Calculated properties

With HSE06, we obtain for Mn2Ac2RaO7 (I4/mmm) a calculated Eg (one spin channel) of 4.70 eV.
With r²SCAN+rVV10, we obtain for Lu2MgSe4 (Fd-3m) an average Lu Bader charge of 1.93 e, an average Mg Bader charge of 1.66 e and an average Se Bader charge of -1.38 e.
With r²SCAN shifted to the HSE06 gap, we obtain for Cr2LuKO8 (P-3m1) a long-wavelength refractive index of 1.94, an electronic dielectric constant of 3.76, an index of refraction n for 589 nm light of 2.02, a long-wavelength birefringence of 0.029, a birefringence at 589 nm of 0.022 and an Abbe number of 16.
Calculations on KCaFeBr5 (C2/c) with r²SCAN+U+rVV10 yield an EFG tensor eigenvalue Vzz for K of 1.87 ×10²¹ V/m², a ηQ(K) of 0.19, a magnitude of CQ(K) of 2.73 MHz, a max. NQR freq. (K) of 1.37 MHz, an EFG tensor eigenvalue Vzz for Ca of -2.38 ×10²¹ V/m² and a ηQ(Ca) of 0.25.
With r2SCAN, we obtain for strontium pyroborate (P-1) a B/G ratio of 2.52, a longitudinal wave velocity of 5.50 km/s, a speed of sound (transverse waves) of 2.80 km/s, a mean acoustic wave velocity of 3.14 km/s, a Debye temperature θD of 388 K and a theoretical minimum κL of 1.1 W/m-K.
With r2SCAN, we obtain for 193Ir Mössbauer spectroscopy of IrRhP (F-43m) an isomer shift at Ir nuclei with respect to a metallic Ir absorber of -0.84 mm/s and a nuclear quadrupole splitting of Ir of 0.00 mm/s.
Calculations on BaSrIn2Ge2 (P-3m1) with r2SCAN yield an electron occupation of the 4s subshell per germanium atom of 1.4, a centre of gravity of the occupied Ge 4s states with respect to the Fermi energy of -8.61 eV, an electron occupation of the 4p subshell per germanium atom of 3.3 and a centre of gravity of the occupied Ge 4p states with respect to the Fermi energy of -2.51 eV.
With r2SCAN, we obtain for Al3RhLa3Ge2 (P-62m) a spectral reflectance R(λ) at 450 nm of 49 %, a spectral reflectance R(λ) at 550 nm of 52 %, a spectral reflectance R(λ) at 633 nm of 52 % and a spectral reflectance R(λ) at 650 nm of 52 %.
Calculations on ScPd2O4 (I41/a) with r2SCAN yield an unscreened Drude plasma frequency ħω_p of 3.11 eV, a smallest principal value of unscreened ħω_p of 0.30 eV, a solar absorptance of an opaque sample of 68 %, a visible light transmittance of a 10 nm film of 70 %, a spectral width of the hyperbolic regime of 0.73 eV and an average interband contribution to Im(ε) in the 800–2500 nm range of 2.6.
With r²SCAN+U, we obtain for NiZr4P6O24 (Pc) a cell volume per atom of 14 A^3/atom.
Calculations on Ga4Ni4Y3 (Immm) with r2SCAN yield an electron occupation of the 4p subshell per gallium atom of 2.4 and a centre of gravity of the occupied Ga 4p states with respect to the Fermi energy of -2.79 eV.
With r2SCAN, we obtain for V2Pd8In (C2/m) an electron occupation of the 3d subshell per vanadium atom of 3.7, a centre of gravity of the occupied V 3d states with respect to the Fermi energy of -1.85 eV, an electron occupation of the 4d subshell per palladium atom of 9.3, a centre of gravity of the occupied Pd 4d states with respect to the Fermi energy of -3.03 eV, an electron occupation of the 5s subshell per indium atom of 1.1 and a centre of gravity of the occupied In 5s states with respect to the Fermi energy of -6.28 eV.
Calculations on HfSe5 (Cmcm) with r²SCAN+rVV10 yield an average Hf Bader charge of 1.98 e and an average Se Bader charge of -0.40 e.
Calculations on Hf(SO4)2·4H2O (Fddd) with r²SCAN+rVV10 yield an EFG tensor eigenvalue Vzz for Hf of 14.9 ×10²¹ V/m², a ηQ(Hf) of 0.68, a magnitude of CQ(Hf) of 1214 MHz, a max. NQR freq. (Hf) of 247 MHz, an EFG tensor eigenvalue Vzz for S of -1.64 ×10²¹ V/m² and a ηQ(S) of 0.37.
Calculations on C18H14Cl2N2Pt (C2/c) with r²SCAN+rVV10 yield an average volume of nitrogen atoms by Bader partitioning of 11.3 Å³, an average volume of hydrogen atoms by Bader partitioning of 6.1 Å³, an average volume of platinum atoms by Bader partitioning of 20.9 Å³, an average volume of carbon atoms by Bader partitioning of 10.8 Å³ and an average volume of chlorine atoms by Bader partitioning of 30.6 Å³.
Calculations on ZnCuCa6 (I4/mmm) with r2SCAN yield a C11 of 39.0 GPa, a C12 of 18.4 GPa, a C13 of 15.3 GPa, a C33 of 40.6 GPa, a C44 of 14.4 GPa and a C66 of 19.2 GPa.